Calculated properties

gas-phase dissociation LaH(NMe2)2 → LaH(NMe2) + NMe2 by CCSD(T)//ωB97X-D3(BJ) (remark: not checked against measurements) → ΔE_diss(0 K) 3.62 eV
gaseous WO2H, name: hydridodioxotungsten by binary-encounter-Bethe (BEB) theory on G0W0 levels//ωB97X-D3(BJ) (remark: not checked against measurements) → k_ion (Maxwellian electrons, kBT = 2 eV) 1.6e-16 m³/s, k_ion (Maxwellian electrons, kBT = 3 eV) 1.4e-15 m³/s, k_ion (Maxwellian electrons, kBT = 5 eV) 1e-14 m³/s, k_ion (Maxwellian electrons, kBT = 10 eV) 5.5e-14 m³/s
amorphous SiOCN with 11 at.% H (Si40O40N18C10H14 model), reaction Si-N + HBr → Si-Br + H-N of one molecule with one Si-N bond, for a representative 1.74 Å Si–N bond, attacked Si coordinated by 3 O and 1 N, leaving N by 1 H and 2 Si at 107° and 139° to the bond by r2SCAN on r2SCAN+rVV10 geometries (remark: barely checked against measurements; the glass is a bond-switching model; probably about 0.2 eV too low, to judge by coupled cluster on molecules; the attacked bond doesn't fully break) → E(TS) − E(free molecule) − E(empty glass) 2.13 eV, reaction barrier measured from the molecule's most stable state beside the bond 2.28 eV
clean Ge(001)-2×1, band of the Ge-H stretch of GeH bonded to three Ge (one mode per cell) at the reacting site after the step SiH3CH3(g) → SiH2CH3* + H* (at the two atoms of one dimer (bare Ge and bare Ge)), 2.6 nm² cell by r2SCAN+rVV10 (remark: the product may have lower forms) → mean bond length ⟨r⟩ of the stretching bonds 1.545 Å, bond-parallel Cartesian force constant k∥ between the two bonded atoms 14.7 eV/Å²
amorphous Ga-Zn oxide (Ga:Zn = 2:1), Zn atom (bonded to 3 O; to 4 O without the defect; 2.38 Å from the defect) at an O vacancy (charge 0; the missing O was bonded to 2 Ga and 1 Zn; nearest metals Ga at 1.5 Å, Ga at 1.6 Å, Zn at 2.4 Å, Zn at 3.1 Å and Ga at 3.2 Å) by r²SCAN (remark: such values missed their lab check; a learned potential made the glass) → electric quadrupole interaction constant C_Q(⁶⁷Zn) 56.1 MHz, quadrupolar asymmetry 0.21
ZrF4 in amorphous form, reaction Zr* + TMEDA(g) → Zr(TMEDA)* (TMEDA = tetramethylethylenediamine) at a top Zr atom (originally bonded to 6 F), 1.39 nm^2 surface supercell by rev-vdW-DF2//r2SCAN+rVV10 (remark: not checked against measurements; one site of one small amorphous model) → reaction energy of the ligand uptake step -2.14 eV
amorphous In-Ga-Zn oxide (In:Ga:Zn = 3:2:1), O atom (bonded to 2 In and 1 Ga at 1.84 to 2.13 Å), defect-free, quenched sample 6 by LAK on r2SCAN geometries (remark: such values missed their lab check; a learned potential made the glass) → ¹⁷O C_Q 5.45 MHz
cubic BAs in F-43m, Mn migration by the interstitial mechanism, path: the lowest for long-range travel, charge 0 by PBEsol (remark: not checked against measurements) → lowest principal value of the elastic dipole difference, saddle point minus orientation-averaged ground state (positive = expansive) -1.5 eV, intermediate principal value of the saddle-point elastic dipole tensor relative to the orientation-averaged ground state (positive = expansive) 5.2 eV, max. principal value of the migration dipole tensor, transition state minus orientational average of the ground state (> 0 for expansion) 10.8 eV